First-principles data

[RPBE//rev-vdW-DF2] bond scission of adsorbed Ru(CH2CHCHCH2) that gives Ru(CH2CHCHCH)* and H* on ruthenium (10-11) (remark: this method puts whole depositions too far uphill): reaction energy with each species adsorbed separately = -0.26 eV
[hybrid DFT (HSE06)] InGaZnO4 in P2/m, hafnium–vacancy complex (HfIn–VIn), Ga and Zn ordered in rows, charge -1, spin 1/2, on the In site with 6 O at a mean 2.19 Å and the In site with 6 O at a mean 2.19 Å, about C1 symmetry, nucleus: In with 6 O at 2.09 to 2.27 Å, 2.23 Å from the atom with the most spin: C_Q(¹¹⁵In) = 159 MHz, EFG asymmetry parameter η = 0.57, ∫(ρ↑ − ρ↓) dV over the atom's Voronoi cell = -0.005 electrons, net s-electron spin within the atom's projector augmented-wave sphere = -0.003 electrons, local p-channel spin population (PAW-sphere projection) = -0.005 electrons
[DFT (PBEsol)] amorphous SiO2 with 4.1 OH per nm², band of the antisymmetric Si-Cl stretch of Cl bonded to Si (3 modes per cell) at the reacting site after the step O-H* + Si2Cl6 → O-Si(SiCl3)Cl2* + HCl (SiCl3 = trichlorosilyl), 1.5 nm² cell (remark: such values missed their lab check in r2SCAN+rVV10; one small patch, and a learned potential made the glass; the product may have lower forms): mean harmonic wavenumber weighted by IR intensity = 586 cm^-1
[HSE06 ΔSCF on r2SCAN+rVV10 geometries] monoclinic HfO2(-111) hydroxylated to 2.3 bridged and 2.3 terminal OH groups/nm², C atom (in C6H17HfN2; bonded to 2 H, N and C; one of 2 alike) of the adsorbed product of the step O-Hf(NEtMe)3* → O-HfH(NEtMe)2* + MeN=CHMe (earlier: Hf(NEtMe)4 binds at O-H and loses NEtMe as HNEtMe), adsorbate coverage of 0.76 per nm² (remark: its lab check passed, but had no case like this; the product may have lower forms): C 1s core ionization energy (relative to the vacuum level of the surface with no adsorbate, calibrated using one experimental peak) = 290.70 eV
[RPBE//rev-vdW-DF2] BH adsorbed on Mo(321), supercell area of 1.11 nm²: average formation energy per adsorbate at a coverage of 16.2 nm⁻², relative to gas-phase BH3 and H2 = -1.48 eV, average formation energy per adsorbate at a coverage of 21.6 nm⁻², relative to gas-phase BH3 and H2 = -1.29 eV, average formation energy per adsorbate at a coverage of 22.5 nm⁻², relative to gas-phase BH3 and H2 = -1.26 eV, average formation energy per adsorbate at a coverage of 23.4 nm⁻², relative to gas-phase BH3 and H2 = -1.22 eV
[r2SCAN ΔSCF on r2SCAN+rVV10 geometries] 4H-SiC(0001) surface with one OH bonded to each topmost Si atom, Hf atom (bonded to 4 I, and to 3 O of the surface) of intact adsorbed HfI4, adsorbate coverage of 1.02 per nm² (remark: not checked against measurements; an idealized termination; less sure for a transition metal in a compound): Hf 4f7/2 binding energy shift relative to Hf bonded to 4 I in gas-phase HfI4 = -1.61 eV, initial-state part of BE(Hf 4f7/2) − BE(4f7/2 of Hf bonded to 4 I in HfI4 gas) = -0.63 eV, Hf 4f7/2 BE shift due to final-state effects, referenced to Hf with 4 bonded I neighbors in HfI4 vapor = -0.98 eV
[PBEsol ΔSCF on r2SCAN+rVV10 geometries] Si(100)-(2×1), with one H on each dimer atom, surface Si atom (bonded to H and 2 Si, and to O of the adsorbate; 0.1 Å above the adsorbate-free surface's top heavy atom) beside reacted EtCOOH (inserted into a surface Si-Si bond), coverage 0.85 per nm² (remark: other products may be lower): Si 2p3/2 core ionization energy (relative to the vacuum level of the surface with no adsorbate, calibrated using one experimental peak) = 104.99 eV, Si 2p3/2 binding energy shift relative to the substrate peak = 1.00 eV
[rev-vdW-DF2] the reaction chd* → cyclo[CH2CHCHCHCHCH]* + H* on Ir(111), chd: 1,3-cyclohexadiene (remark: this method missed its lab check): reaction barrier measured from the adsorbed reactant = 0.44 eV, saddle-point energy with respect to the gaseous reactant = -2.09 eV